DFT results

a-HfO₂/a-SiO₂ interface with a nearby oxygen vacancy, 0.6 Å into the amorphous HfO2 from interface 2, total charge 0, reaction: the O vacancy + H2 → 2 H on its cations
functional: RPBE + transition-state theory with a kT/h prefactor
remark: one path at one site in one model; not checked against measurements
decadic logarithm of the forward rate constant in 1/s, corrected for zero-point energy, at 125 °C: 9.9
decadic logarithm of the forward rate constant in 1/s, corrected for zero-point energy, at 400 °C: 11.4
log10 of the backward rate constant in s⁻¹, including ZPE correction, at 125 °C: -9.0
log10 of the backward rate constant in s⁻¹, including ZPE correction, at 400 °C: 0.2

amorphous multicomponent oxide with In, Ga and Zn cations in a mole ratio of 2:1:1, O atom (bonded to 3 In and 1 Zn at 2.02 to 2.31 Å), quenched sample no. 8, free of defects
functional: r2SCAN
remark: such values missed their lab check; a learned potential made the glass
¹⁷O quadrupole coupling C_Q (eQV_zz/h): 2.32 MHz
EFG asymmetry parameter η: 0.35

Th diffusion along the coincidence interface of Ir(111) with two sheets of graphene, matched at 13:16 surface cells, rotated by 13.9°, graphene strained by -0.5% and -0.5%
functional: r2SCAN+rVV10
remark: the same calculation in r2SCAN missed its lab check; an idealized interface
segregation energy relative to the most stable site in bulk Ir (negative = favourable): -5.02 eV

GaP (F-43m) at a substitutional Sn doping level of 7.7×10²⁰ cm⁻³ (Ga-site dopant fraction x = 3.12%), periodically doped with neutral impurities, r2SCAN cell parameters from before doping, excluding SOC
functional: HSE06 on r2SCAN geometries
remark: not checked against measurements
energy separation of the L valley from the lowest conduction band minimum in the undoped crystal: 0.240 eV
L-valley energy shift with respect to the CB edge due to doping: 0.015 eV
energy of the zone-centre electron valley measured from the conduction-band edge, without doping: 0.508 eV
change in Γ-valley energy upon doping, measured from the conduction band edge: 0.014 eV